With SCAN, we obtain for WTeSe (space group P63mc, hexagonal) (remark: doubtful: it includes the strain energy of another functional's geometry) an E_mix (ref. WTe2 and WSe2, both P63/mmc) of 25.53 meV/atom.